Ti3RuPt2Fe3Al3 (space group Imm2); PET-OMat-S (machine-learned potential); ΔHf: -0.73 eV atom⁻¹
orthorhombic MoSi2C3 (space group Imm2, #44); SCAN+rVV10; atomic volume: 11.1 Å³ per atom